Simulation summary

Q: What does r2SCAN meta-GGA give for chalcopyrite BeSiAs2 (space group I-42d, no. 122)?
A: The n-type DOS effective mass is 1.0 mₑ, the effective conduction band density of states (300 K) is 2.6e+19 cm^-3, the gap to the next-higher conduction band is 0.00 eV, the effective mass of holes is 0.36 mₑ, the mh* (DOS) is 1.1 mₑ and the NV (300 K) is 2.7e+19 cm^-3.

Q: What does r2SCAN meta-GGA give for Ba2MgGa (space group Cmcm, no. 63)?
A: The unscreened plasma frequency is 2.45 eV, the rms electron group velocity at EF is 3.63 ×10⁵ m/s, the ρλ is 32.2 ×10⁻¹⁶ Ω m², the ħω_p,min is 1.50 eV, the maximum Drude plasma frequency is 3.14 eV and the ρ × λ (best axis) is 21.2 ×10⁻¹⁶ Ω m².

Q: What does r2SCAN meta-GGA give for CsTiON (space group Pca21)?
A: The Cs 5p orbital occupancy per atom is 5.9, the mean energy of the filled cesium 5p states measured from the valence band edge is -7.74 eV, the Ti 3d orbital occupancy per atom is 2.2, the mean energy of the filled titanium 3d states measured from the valence band edge is -2.20 eV, the O 2p orbital occupancy per atom is 5.0 and the mean energy of the filled oxygen 2p states measured from the valence band edge is -1.86 eV.

Q: What does r2SCAN meta-GGA give for MoIr5Al4 (space group P4/mmm, no. 123)?
A: The formation energy per atom is -0.88 eV per atom.

Q: What does r2SCAN meta-GGA give for Mg3Au4Ga4 (space group Immm, no. 71)?
A: The partial DOS of Au 5d states at EF per eV and Au atom is 0.065, the partial DOS of Ga 4s states at EF per eV and Ga atom is 0.091 and the partial DOS of Ga 4p states at EF per eV and Ga atom is 0.35.

Task: estimate the r2SCAN meta-GGA result for SrAg3Al2 (space group Cmcm).
Answer: interband contribution to ε2 at 3 eV 10 and interband contribution to ε2 at 5 eV 4.4

Task: estimate the r2SCAN+U result for Cs2NaPuF6 (space group Fm-3m).
Answer: volume 19.4 Å³/atom

Q: What does HSE06 hybrid DFT give for CdCoP2O7 (space group P1, no. 1)?
A: The calculated Eg^dir is 4.86 eV.